DFT results

Compound & Space group & System & Theory & Shear elastic modulus [GPa] & Elastic modulus (E) [GPa] & observed \\
\hline
tetragonal Au$_{4}$Zn & #87 & - & PBE & 10 & 28 & - \\
K2Te3 & Pnma & - & r2SCAN+rVV10 & 10 & 25 & - \\
cubic Ca$_{2}$CrReO$_{6}$ & #225 & - & r2SCAN & 87 & 228 & - \\
tetragonal dizirconium silicide & #140 & - & r2SCAN & 95 & 230 & - \\
cubic VMnBe$_{4}$ & #216 & no spin & r2SCAN & 174 & 398 & - \\
monoclinic sodium orthoniobate & #4 & - & r2SCAN & 11.4 & 31 & - \\
monoclinic aluminum orthoborate & #14 & - & r2SCAN & 78.7 & 188 & - \\
LiNbO3-type lithium tantalate & - & - & r2SCAN & 92.7 & 226 & shear modulus 92.02 GPa (trigonal, 298 K, Hill average of single-crystal elastic constants), Young's modulus 200 GPa (approximate value) \\
trigonal MgBi & #164 & - & r2SCAN+rVV10 & 5 & 14 & - \\
orthorhombic PbSbO$_{2}$I & #63 & - & r2SCAN+rVV10 & 26 & 68 & - \\
orthorhombic CaTi$_{2}$O$_{5}$ & #59 & - & r2SCAN & 47 & 117 & - \\
tetragonal CoNi$_{2}$Be$_{5}$ & #123 & - & r2SCAN & 131 & 316 & - \\
Sm2VRh3Si4 & C222 & - & r2SCAN & 86 & 216 & - \\
trigonal Ni$_{3}$ZnAl$_{2}$ & #164 & - & r2SCAN & 64 & 172 & - \\
ScCrF6 & R32 & - & r2SCAN+U & 34.1 & 69 & - \\
PbZr5Te3Se & P3m1 & - & r2SCAN & 52 & 133 & - \\
tetragonal NaRh$_{4}$As$_{3}$ & #123 & - & r2SCAN & 58 & 150 & - \\
rhombohedral Mn$_{2}$Ni$_{3}$RuGa$_{2}$ & #160 & - & r2SCAN & 79 & 205 & - \\
hexagonal Tc$_{3}$Rh & #194 & - & r2SCAN & 164 & 417 & - \\
tetragonal Th$_{2}$SnN$_{2}$Br & #139 & - & r2SCAN & 36 & 91 & - \\
monoclinic LiTi$_{3}$O$_{2}$N$_{2}$ & #12 & - & r2SCAN & 159 & 387 & - \\
tetragonal Hg$_{2}$CdZnSe$_{4}$ & #121 & - & r2SCAN+rVV10 & 16 & 44 & - \\
monoclinic Li$_{4}$Mo$_{3}$O$_{11}$ & #5 & - & r2SCAN & 8.5 & 22 & - \\
BeAlCrO4 & C2/m & - & PBE & 126.2 & 312 & - \\